compound  space group  system  theory  result
Cu  Fm-3m  W on Cu's site at the 1/2⟨110⟩ 60° dislocation, Burgers vector 1/2⟨110⟩, line along ⟨110⟩, glide plane (111), one defect per 7.6 Å of line  DFT-PBEsol  bulk value of the shortest W bond length 2.54 Å; q_Löwdin(W), bulk -0.63 e
hexagonal Co  P6₃/mmc  tungsten solute on a cobalt site at an edge ⟨a⟩ dislocation on the basal plane, Burgers vector 1/3⟨11-20⟩, line along ⟨1-100⟩, glide plane (0001), one defect per 8.7 Å of line  RPBE  shortest interatomic distance to W at the core 2.53 Å; Löwdin charge on W at the dislocation core -0.11 e; Hirshfeld magnetic moment of W at the dislocation core 0.61 μB; separation between the most favourable binding site and the centre of the dislocation core 5.4 Å; excess Voronoi volume of its most stable site in the clean dislocation core 4.3 %
Mo  Im-3m  W on Mo's site at the 1/2⟨111⟩ edge dislocation, Burgers vector 1/2⟨111⟩, line along ⟨112⟩, glide plane (110), one defect per 7.7 Å of line  DFT-PBEsol  shortest interatomic distance to W at the core 2.64 Å; Löwdin charge on W at the dislocation core 0.14 e; separation between the most favourable binding site and the centre of the dislocation core 5.8 Å; excess Voronoi volume of its most stable site in the clean dislocation core 2.9 %